First-principles data

RPBE gives Cl-for-Cu substitution at the (101)[010] symmetric tilt grain boundary in the θ phase CuAl2 (solute coverage of one atom per 0.92 nm²) (remark: not checked against measurements; a lower structure of the clean boundary exists; may depend strongly on the coverage; the solute relaxes over 1 Å off that site) a segregation energy from its most stable form, off the lattice sites beside an empty Cu site, in bulk CuAl2 (negative if bound) (most stable site) of -1.05 eV.